Simulation summary

Task: estimate the GGA-PBE result for MoReSe₄ in P6̄m2 (remark: doubtful: it includes the strain energy of another functional's geometry).
Answer: formation energy -0.34 eV/atom

Q: What does PBE+D3(BJ) give for Cu₂PBr in P3m1?
A: The formation energy is -0.06 eV/atom.

Task: estimate the LDA result for ilmenite-type magnesium metastannate.
Answer: formation energy -2.49 eV/atom

Q: What does r²SCAN give for W2PdNi in Pmmm?
A: The formation energy is 0.16 eV/atom.